Calculated properties

Compound	Space group	Theory	Electron band mass [m_0]
Ba2Ag5BiSe5S	Cm	rev-vdW-DF2	0.50
TlAl3P4	No. 156	HSE	0.40
LaAg2InO4	No. 164	r²SCAN	0.39
BaBi2O6	P-31m	TASK	0.61